Calculated properties

1. B3 Li1 N6 Na2 Y2 (space group Pn-3m, cubic): r²SCAN bulk modulus B_0 104 GPa
2. Nd11 S8 Se8 (space group P-4, tetragonal): r²SCAN bulk modulus B_0 69 GPa
3. NaCuZnIn2Te5 (space group P212121): r²SCAN bulk modulus B_0 32 GPa
4. Cr1 Mo1 O3 (space group R-3, rhombohedral): r2SCAN+U bulk modulus B_0 214 GPa
5. As15 Ga15 Mn1 Te1 (space group R3m, rhombohedral): r²SCAN bulk modulus B_0 69 GPa
6. chalcopyrite CdGeAs2 (space group I-42d): r2SCAN+rVV10 bulk modulus B_0 64 GPa [experiment: bulk modulus = 70 GPa]
7. Li1 Mg22 Tb6 (space group R3m, rhombohedral): r²SCAN bulk modulus B_0 42 GPa
8. Mo7 Ni1 S18 Ti2 (space group Cm, monoclinic): r²SCAN bulk modulus B_0 52 GPa
9. Mo5 N15 Ti11 (space group P4mm, tetragonal): r²SCAN bulk modulus B_0 307 GPa
10. Cd(SH)Br (space group P63mc): r2SCAN+rVV10 bulk modulus B_0 26 GPa
11. Fe2Co2GaTe (space group P-6): r²SCAN bulk modulus B_0 63 GPa
12. copper aluminum telluride (CuAlTe2) (space group Pna21, orthorhombic): r2SCAN+rVV10 bulk modulus B_0 58 GPa
13. Mg1 Ni1 O6 Si2 (space group P21/c, monoclinic): r2SCAN+U bulk modulus B_0 128 GPa
14. Ni11CuIn2AlTe2 (space group I4mm): r²SCAN bulk modulus B_0 125 GPa
15. Ge2 Li8 Se7 Te1 (space group Pm, monoclinic): r2SCAN+rVV10 bulk modulus B_0 24 GPa
16. Ca1 Cd2 Mg1 Te4 (space group I-4, tetragonal): r²SCAN bulk modulus B_0 36 GPa
17. L12 TaRh3 (space group Pm-3m): r²SCAN bulk modulus B_0 287 GPa
18. Al2 C2 Sr1 (space group P63/mmc, hexagonal): r²SCAN bulk modulus B_0 121 GPa
19. Al3 Cd2 S6 (space group I-43m, cubic): r2SCAN+rVV10 bulk modulus B_0 32 GPa
20. Ni1 O8 Tc2 (space group P-3c1, trigonal): r2SCAN+U bulk modulus B_0 16 GPa
21. La3VO7 (space group Pnma): r²SCAN bulk modulus B_0 101 GPa
22. As1 Ba1 O7 Re1 (space group P21, monoclinic): r²SCAN bulk modulus B_0 30 GPa
23. SrMg2Ni9 (space group P4/mbm): r²SCAN bulk modulus B_0 123 GPa
24. In2 Mg1 S3 Se1 (space group P41, tetragonal): r2SCAN+rVV10 bulk modulus B_0 73 GPa
25. sodium trisilicate (Na2Si3O7) (space group C2/c, monoclinic): r²SCAN bulk modulus B_0 112 GPa
26. Sc2 Se1 Te1 (space group R-3m, rhombohedral): r²SCAN bulk modulus B_0 76 GPa
27. BeGa2GeAs4 (space group I-4): r2SCAN+rVV10 bulk modulus B_0 77 GPa
28. Sc2 Se4 Zn1 (space group P63mc, hexagonal): r2SCAN+rVV10 bulk modulus B_0 69 GPa
29. CaRuSi (space group P4/nmm): r²SCAN bulk modulus B_0 73 GPa
30. Ba3 Pd2 (space group P63/mmc, hexagonal): r²SCAN bulk modulus B_0 15 GPa
31. Ni5 Zr1 (space group P6/mmm, hexagonal): r²SCAN bulk modulus B_0 201 GPa
32. Cu7 Se4 (space group Pnma, orthorhombic): r²SCAN bulk modulus B_0 78 GPa